First-principles data

r²SCAN predicts that an H atom (neighbours Zn at 1.67 Å (which has 3 O), Zn at 1.70 Å (3 O); nearest O at 2.47 and 2.49 Å) at an O vacancy holding one H (charge 0; as H on metal; the missing O was bonded to 2 Ga and 2 Zn; nearest metals Zn at 1.7 Å, Zn at 2.0 Å, Ga at 2.2 Å, Ga at 2.4 Å and Zn at 3.4 Å) in amorphous InGaZnO4 (remark: not checked against measurements; a learned potential made the glass; this form is never the stable one in HSE06) has a ¹H isotropic hyperfine parameter a of 13.5 MHz, a ¹H hyperfine coupling tensor principal component (smallest in magnitude) of 12.1 MHz, an intermediate-magnitude principal value of the ¹H hyperfine tensor of 12.9 MHz and a ¹H HFCC (largest-magnitude principal component) of 15.5 MHz.
r²SCAN predicts that an H atom (neighbours Ga at 1.61 Å (which has 3 O), In at 2.07 Å (4 O); nearest O at 2.46 and 2.53 Å) at an O vacancy holding one H (charge 0; as H on metal; the missing O was bonded to 2 In and 2 Ga; nearest metals In at 1.8 Å, Ga at 2.1 Å, In at 2.5 Å, Ga at 2.9 Å and In at 3.0 Å) in amorphous In-Ga-O with In:Ga = 2:1 (remark: not checked against measurements; a learned potential made the glass; it may ionize in a larger cell; this form is never the stable one in HSE06) has a ¹H isotropic hyperfine parameter a of 108 MHz, a ¹H hyperfine coupling tensor principal component (smallest in magnitude) of 101 MHz, an intermediate-magnitude principal value of the ¹H hyperfine tensor of 104 MHz and a ¹H HFCC (largest-magnitude principal component) of 119 MHz.